Computed values

SnGeS2Se2 [P2/m], sheet, 1 layer / LDA (remark: doubtful: the gap is so narrow that the bands may be crossed or inverted) / calculated direct gap E_g,dir 0.259 eV
chalcopyrite InCuSe2, Se_In (q = 0) center, 32 atoms per supercell / PBE / average outward movement of the atoms coordinating the defect site 0.072 angstrom / maximum change in position of a host atom 0.147 angstrom